First-principles data

formula  symmetry  theory  result
MoCl4  C2/m  r2SCAN+rVV10  average distance between each Cl atom and its closest neighbour 2.359 angstrom
CsRbH2Br3Cl  C2, No. 5  hybrid DFT (HSE06)  average distance between each Cl atom and its closest neighbour 1.400 angstrom; average distance between each Br atom and its closest neighbour 1.774 angstrom